| compound | space group | case | theory | result |
|---|---|---|---|---|
| In₃CrF₆ | R3̄ | (123̄2) face, outermost layer In, subsurface F (out of InF₂), F, InF (out of InF₂), 2 F and F | r2SCAN+U | magnetic moment within the atomic spheres of the uppermost Cr atoms 2.38 Bohr magnetons |
| Sr₃NiScO₆ | C2/c | (111̄) face, outermost layer 2 Sr, subsurface O | r2SCAN+U | magnetic moment within the atomic spheres of the uppermost Ni atoms 1.01 Bohr magnetons |
| C15 GdFe₂ | Fd3̄m | (100) face, outermost layer half a plane of Fe, subsurface Gd | r2SCAN | magnetic moment within the atomic spheres of the uppermost Fe atoms 2.92 Bohr magnetons; magnetic moment within the atomic spheres of the uppermost Gd atoms 7.51 Bohr magnetons |
| FeCl2·2H2O | C2/m | (001) surface, ending in Cl over 2 H | r2SCAN+U+rVV10 | magnetic moment within the atomic spheres of the uppermost Fe atoms 3.42 Bohr magnetons |
| FeSn2 | I4/mcm | (101) surface, ending in Sn over Fe | r2SCAN | magnetic moment within the atomic spheres of the uppermost Fe atoms 2.64 Bohr magnetons |
| SrCr₂(P₂O₇)₂ | P1̄ | (1̄12) face, outermost layer O, subsurface half a plane of O and O | r2SCAN+U | magnetic moment within the atomic spheres of the uppermost Cr atoms 2.35 Bohr magnetons |
| Mn3Ir | P63/mmc | (10-10) surface, ending in 2 Mn over MnIr | r2SCAN | magnetic moment within the atomic spheres of the uppermost Mn atoms 4.00 Bohr magnetons |
| CuMgZnF₆ | P4₂nm | (100) face, outermost layer 3 F, subsurface CuMgZn | r2SCAN | magnetic moment within the atomic spheres of the uppermost Cu atoms 0.77 Bohr magnetons |
| MnPt4Zn3 | I4/mmm | (114) surface, ending in MnPt4Zn3 over MnPt4Zn3 | r2SCAN | magnetic moment within the atomic spheres of the uppermost Mn atoms 4.22 Bohr magnetons |
| BiSc₂IrO₈ | Cmmm | (010) face, outermost layer 2 O, subsurface BiSc₂IrO₄ | r2SCAN | magnetic moment within the atomic spheres of the uppermost Ir atoms 0.79 Bohr magnetons |
| MgIr₂O₆ | P4₂/mnm | (100) face, outermost layer 3 O, subsurface MgIr₂ | r2SCAN | magnetic moment within the atomic spheres of the uppermost Ir atoms 0.55 Bohr magnetons |
| Sr₂Ni(PO₄)₂ | P2₁/c | (010) face, outermost layer Sr, subsurface O | r2SCAN+U | magnetic moment within the atomic spheres of the uppermost Ni atoms 1.69 Bohr magnetons |